DFT results

a free-standing (111) film of 3 cation layers cut from monoclinic (P21/c) ZrO2, bare by HSE06 on r²SCAN+rVV10 geometries (remark: this method missed its lab check; the k-mesh can miss a band edge) => ionization energy (IE) from the bulk VBM to the mean vacuum level of the two faces 7.91 eV
isolated slab with 4 metal-atom layers built from bulk P21/c HfO2 in the (011) orientation, adsorbate-free by one-shot HSE06 on r²SCAN+rVV10 orbitals and geometries (remark: this method missed its lab check; the k-mesh can miss a band edge) => ionization energy (IE) from the bulk VBM to the mean vacuum level of the two faces 7.13 eV
isolated slab with 2 metal-atom layers built from bulk P21/c Hf0.5Zr0.5O2 in the (010) orientation, alternating Hf and Zr planes, bare surfaces by r²SCAN+rVV10 (remark: the same calculation in HSE06 missed its lab check; it may have no barrier to the lower form; only metastable; the k-mesh can miss a band edge) => ionisation potential from the bulk valence band maximum at the higher-vacuum-level face 7.71 eV, ionisation energy I from bulk Ev at the face with lower E_vac 7.46 eV